ωB97M-V/SMD//B3LYP-D4 with no outer waters predicts that aqueous [Cd(C2H7NO)(OH)(H2O)4]⁺ (octahedral, singlet, ligand bound by 1 amine N, protonated at alcohol O; ligand, in any protonation state: ethanolamine) has a Wiberg bond order from Cd to the ligand's amine N of 0.17, a Wiberg bond order from Cd to hydroxide of 0.19, a lowest Wiberg bond order from Cd to water of 0.08 and a highest Wiberg bond order from Cd to water of 0.09.
RPBE//r²SCAN+rVV10 gives the reaction O-H* + O-GeH3* → (O)2GeH2* + H2 (later ligand exchange; following O-H* + Ge2H6 → O-GeH3* + GeH4; the grafted Ge is bonded to one O of the surface; GeH3 = germyl) on a-SiO2 with 4.1 OH/nm² (1.45 nm² cell) (remark: r2SCAN+rVV10 missed its lab check on barriers; may be largely strain; one patch of a glass that a learned potential made) an activation barrier of 2.07 eV and a reverse barrier (from the adsorbed products) of 1.81 eV.
HSE06-D3//r²SCAN+rVV10 gives HfCp(NMe2)3 adsorbed on a free monolayer of WS2 (coverage 0.72 per nm², intact) (remark: not checked against measurements) an adsorption energy (negative if bound) of -1.12 eV.
r²SCAN+rVV10 predicts that the ligand transfer F* + TiCl4 → Cl* + TiFCl3, which hands Cl to the added Zr atom (originally bonded to 6 F; already with 1 Cl in place of as many F) on β-ZrF4(100) with one additional formula unit of ZrF4 (1.54 nm² cell) (remark: this method missed its lab check on barriers; a higher saddle may lie on the way; a lower path may exist; the saddle may be that of another motion) has an activation barrier (from the adsorbed state) of 0.24 eV, a transition-state energy (relative to the separated reactants) of -0.91 eV, a reverse barrier (from the adsorbed state) of 0.07 eV and an overall barrier (largest rise from any state to a later one, desorption included) of 1.22 eV.
r2SCAN predicts that an O atom (bonded to 1 In and 3 Zn; 3.77 Å from the defect) at interstitial H (charge -1; as a hydroxyl; nearest metals Zn at 2.5 Å, In at 2.8 Å, Zn at 2.9 Å, Zn at 3.1 Å and In at 3.1 Å) in amorphous indium-zinc oxide (1:2 In:Zn) (remark: such values missed their lab check; a learned potential made the glass; it may ionize in a larger cell; metals trap two of the electrons, and in HSE06 such forms are almost never as stable as charge +1) has a quadrupole coupling C_Q of ¹⁷O of 1.22 MHz and a field-gradient asymmetry η of 0.69.
r2SCAN gives the point defect Re_{Nb} in ferroelectric LiNbO3 a distance from the Re atom to its nearest neighbour, O (charge -1) of 1.98 Å and a displacement of the Re atom from the lattice site (charge -1) of 0.13 Å.
r²SCAN-D4/SMD//B3LYP-D4 predicts that the aqueous Si-Si cleavage reaction between HF and the SiF3-SiH(SiH3)2 cluster model of silicon (3 further explicit waters, etchant at 1 mol/L, associative path) (remark: this method missed its lab check; B3LYP-D4 and ωB97M-V disagree, so the saddle may be misplaced; a lower path may exist) has a Gibbs energy barrier at 25 °C (largest rise from the reactants or any minimum reached first) of 77.6 kJ/mol and a log10 of the Eyring rate per bond in s⁻¹ (25 °C, 1 mol/L of etchant) of -0.8.
HSE06 gives B_{Mg}-F_{O} in MgO (charge -1, spin 1/2, about Cs symmetry, nucleus: O with 1 B at 1.41 Å and 5 Mg at 2.01 to 2.42 Å, 1.41 Å from the atom with the most spin) an isotropic ¹⁷O hyperfine coupling a of -13.3 MHz, an axial ¹⁷O hyperfine coupling b (A∥ = a + 2b) of -15.1 MHz, a quadrupole coupling eQVzz/h of ¹⁷O of 3.24 MHz, a field-gradient asymmetry η of 0.23, a net spin on the atom (in its Voronoi cell) of 0.085 electrons and a net s spin on the atom (in its PAW sphere) of 0.002 electrons.
PBEsol on HSE06 geometries predicts that Y_{Hf}-H_{i} in polar orthorhombic HfO2 in Pca21 (charge -1, spin 1/2, about C1 symmetry, nucleus: O with 2 Hf at 2.01 to 2.04 Å and 1 Y at 2.29 Å, 2.37 Å from the atom with the most spin) (remark: this charge is never the stable one; the electron may be partly the host's own) has an isotropic ¹⁷O hyperfine coupling a of -11.1 MHz, an axial ¹⁷O hyperfine coupling b (A∥ = a + 2b) of -6.67 MHz, a quadrupole coupling eQVzz/h of ¹⁷O of 0.96 MHz and a net spin on the atom (in its Voronoi cell) of 0.044 electrons.
PBEsol on r²SCAN+rVV10 geometries predicts that perovskite BaZrO3 with 2 Y for Zr and 1 O vacancy in 8 formula units (lowest arrangement found, stress-free, space group Pmm2, pseudocubic axes a ≤ b ≤ c) (remark: this method missed its lab check) has an optical permittivity along a of 4.79, an optical permittivity along b of 4.71 and an optical permittivity along c of 4.77.
B2GP-PLYP-D3(BJ)//ωB97X-D3(BJ) predicts that gaseous BMe2(OPh) (name: dimethyl(phenoxy)borane) (remark: not checked against measurements) has a vertical ionization energy of 8.85 eV and an adiabatic ionization energy of 8.37 eV.
r2SCAN predicts that In2O3 (Ia-3) with Te on 3.12% of the In sites (9.5×10²⁰ cm⁻³) (periodic array of neutral dopants, site beside 6 O, at the undoped r2SCAN lattice, site symmetry 3) (remark: not checked against measurements; another form is close in energy, and other methods may prefer it) has a linear lattice strain per dopant density of 3.09 Å³ and a calculated change in the band gap from the dopants' lattice strain alone of -0.050 eV.
r²SCAN+rVV10 predicts that a SnS-type single-layer PbSnSeTe (top sublayer Sn + Se, bottom sublayer Pb + Te) (lowest form kept from a search in a 2×2 cell, on the polar form's lattice, space group Cmm2) (remark: not checked against measurements; only roughly relaxed, and may have returned to the polar or another known form) has an energy relative to the polar form of -11.00 meV per 4-atom cell, a magnitude of the electrostatic potential step across it of 0.38 V and a thickness between its outer atomic planes of 2.95 Å.
LAK ΔSCF on r²SCAN geometries predicts that an O atom (bonded to 2 Zr at 2.17 to 2.28 Å, 1 Hf at 2.21 Å and 1 La at 2.54 Å; bonded to the added La; 4.0 Å into the orthorhombic Hf0.5Zr0.5O2 from the electrode's outer plane that the polarization points towards) at La on Hf's site (2.4 Å into the orthorhombic Hf0.5Zr0.5O2 from the electrode's outer plane that the polarization points towards) in a stack of orthorhombic Hf0.5Zr0.5O2 between W(001) electrodes (remark: atoms' shifts narrowly missed their lab check; one small model of the interface) has a core-level O 1s binding-energy shift (relative to the same atom without the defect) of -0.22 eV.
r2SCAN predicts that Ga on Si's site in NbSi2 in P6222 (rich limits set by the pure elements or spontaneous vacancies, ignoring other compounds) (remark: not checked against measurements) has a solution energy (Nb-rich, Ga from bulk Ga) of -0.44 eV and a solution energy (Si-rich, Ga from bulk Ga) of 0.36 eV.
r2SCAN gives sphalerite-structure AlN:(In,Gd) with 8.33 at.% In and 8.33 at.% Gd relative to all cations (stress-free, one quasi-random Al40In4Gd4N48 cell) (remark: not checked against measurements) an energy relative to the wurtzite phase of 49.8 meV per formula unit.
optB88-vdW//rev-vdW-DF2 predicts that the dissociation of adsorbed SiCl3 into adsorbed SiCl2 and Cl on Rh(100) (remark: not checked against measurements) has a reaction energy (each species adsorbed separately) of -0.87 eV.
ωB97M-V/SMD//B3LYP-D4 gives the aqueous cleavage of the Si-O bond of Si(OH)3-OPO(OH)2 (a cluster model of phosphosilicate glass) by HF with HCl (3 further explicit waters, etchant at 1 mol/L, its parts already together, an alternative to the lowest path found, associative path) (remark: this method missed its lab check) a Gibbs energy barrier at 25 °C (largest rise from the reactants or any minimum reached first) of 45.9 kJ/mol.
B3LYP-D4/C-PCM with no outer waters predicts that the aqueous species TeO(C3H2O4)(OH)4²⁻ (octahedral, singlet, ligand bound by 1 carboxyl O; ligand, in any protonation state: malonate) has a highest harmonic wavenumber of 3742 cm-1.
r²SCAN+rVV10 predicts that a gain peak (mostly the twist of NH2 bonded to two Si) in the infrared difference spectrum (after less before, reacting groups only, field normal to the surface, 20 cm-1 line width) of the step N-H* + MoF6 → N-MoF5* + HF on β-Si3N4(0001) with NH2 and NH coverages of 6.0 and 6.0 nm⁻² (1.5 nm² cell) (remark: not checked against measurements; other bonds also changed, which the equation doesn't show; the product may have lower forms) has an infrared intensity gained (per cell, as that of one line of the same height) of 45 km/mol.
LAK ΔSCF on r²SCAN geometries predicts that a Zn atom (neighbours O at 1.95, 1.99, 2.01 and 2.01 Å; nearest metal In at 3.07 Å; 2.89 Å from the defect) at an O vacancy (charge +2; the missing O was bonded to 2 In and 1 Ga; nearest metals In at 1.4 Å, In at 2.5 Å, Zn at 2.9 Å, Ga at 3.0 Å and Zn at 3.3 Å) in non-crystalline In–Ga–Zn oxide with [In]:[Ga]:[Zn] = 5:1:3 (remark: not checked against measurements; a learned potential made the glass; includes a lasting rearrangement of the glass; without the cell's charged background, about 0.2 eV higher per unit of positive charge) has a core-level Zn 2p binding-energy shift (relative to its element's mean in the defect-free film) of -0.21 eV.
r2SCAN gives the recoil ejection of H from the surface of Si(110):H (1 H per top Si) + 0.8 HCl/nm² (kick along the outward normal to the H atom, which has 1 H-Si bond to the surface and is outermost, 1.25 nm² cell at 0 K) (remark: this method missed its lab check on differences between elements' cohesive energies) a frozen-atom removal energy (to take neutral H far away with every atom frozen) of 3.64 eV.
r2SCAN gives an O vacancy with one H inside, in amorphous InMgO (cation ratio In:Mg = 5:1) (charge +1, with H bonded to In at 1.79 Å, Mg at 2.03 Å, and 2.41 Å from the nearest O) (remark: a learned potential made the glass; this method's wavenumbers just missed their lab check) a highest harmonic wavenumber of H of 1635 cm-1 and a Bader charge of H of -0.50 e.
r2SCAN predicts that Ru in Fm-3m (under a constant hydrostatic tension of 2 GPa, in shear on (111) along [11-2], other stresses relaxed, stress and strain counted from the hydrostatic state) (remark: past the first instability in r2SCAN) has a shortest Ru-Ru distance (among the unstrained crystal's neighbours, at the highest stress) of 2.63 Å and a longest Ru-Ru distance (among the unstrained crystal's neighbours, at the highest stress) of 2.98 Å.
r2SCAN predicts that the point defect La_{Ta} in TaC in Fm-3m (remark: not checked against measurements) has a solution energy (against bulk La and bulk Ta) of 4.19 eV.
PBEsol gives Be-substituted polar orthorhombic ZrO2 with Be on 3.12% of cation sites and 1.56% of the O sites vacant to compensate it ((001) film at 0% biaxial strain, one quasi-random Zr31BeO63 cell, uniform polarization reversal with the polar and spacer layers swapping roles) (remark: the same calculation in r2SCAN+rVV10 missed its lab check; real films switch at far lower fields) an intrinsic coercive field from the path's steepest slope (forward) of 6.8 MV/cm and an intrinsic coercive field from the path's steepest slope (backward) of 8.0 MV/cm.
r²SCAN+rVV10 gives the band of the C-O stretch of CO bonded to Mo (the 3rd highest in wavenumber of 3 such; one mode per cell) at the reacting site after the step Mo(CO)6 → Mo(CO)5* + CO* on bare W(110) (1.1 nm² cell) (remark: not checked against measurements; the product may have lower forms) an infrared intensity (per cell, field normal to the surface) of 44 km/mol.
r²SCAN+rVV10//rev-vdW-DF2 predicts that the reaction SiH3N(CH3)2* → SiH2N(CH3)2* + H* on Si-terminated IrSi(011) (axes b < a < c) precovered with 3.8 PF3 per nm² (1.57 nm² cell) (remark: the same calculation in rev-vdW-DF2 missed its lab check on clean surfaces' barriers; the layer rearranges into a higher form than its reference, and a lower one may exist; any barrier to entering the layer is left out) has an energy of the transition state relative to the gas-phase reactant of -0.48 eV.
TASK predicts that near-interface C dangling bond (Si3 backbonds) + SH, SiO2 on polar 4H-SiC (1.0 Å into the 4H-SiC from interface 2, the C face, (000-1), of 4H-SiC against SiO2) (remark: one site in one model; shallow levels aren't counted; a lower structure may be missing; its depth differs with its charge) has a stable charge across the gap of 4H-SiC of 0.00 e.
r²SCAN+rVV10//rev-vdW-DF2 predicts that the elementary step HCOOH* → CHOH* + O* on F-covered Ir(211) with 12.8 preadsorbed F atoms per nm² (1.09 nm² cell) (remark: the same calculation in rev-vdW-DF2 missed its lab check on clean surfaces' barriers; the layer rearranges into a higher form than its reference, and a lower one may exist; the barrier may be too low, as DFT didn't follow the whole path) has an activation barrier from the adsorbed reactant of 2.28 eV, a reverse activation barrier from the separately adsorbed products of 1.41 eV, an energy of the transition state relative to the gas-phase reactant of 0.92 eV and an energy of the transition state less that on the clean surface, both relative to the gas of 1.59 eV.
DD-PBE0 on HSE06 geometries predicts that S_{P}-V_{P} in InP (charge +1, spin 1/2, about C1 symmetry, nucleus: In with 4 P at 2.55 to 2.56 Å, 4.23 Å from the atom with the most spin) (remark: this charge is never the stable one) has a net spin on the atom (in its Voronoi cell) of 0.017 electrons.
r²SCAN on HSE06 geometries predicts that Zn on In's site next to Zr on In's site in bixbyite In2O3 in Ia-3 (charge +1, spin 1/2, on the In site with 6 O at a mean 2.19 Å and the In site with 6 O at a mean 2.19 Å, about C1 symmetry, nucleus: Zr with 6 O at 2.06 to 2.19 Å, part of the defect, 6.17 Å from the atom with the most spin) (remark: the isotropic part is numerically unsure by about 3 MHz; the isotropic part lacks core polarization; in a test radical the isotropic part was over 25% off the all-electron value) has an isotropic ⁹¹Zr hyperfine coupling a of 0.19 MHz.